Simulation summary

## MgZnO2 (space group R-3m), (10-10) surface, 3.5 Å film
DFT-PBE results
electron affinity: 4.10 eV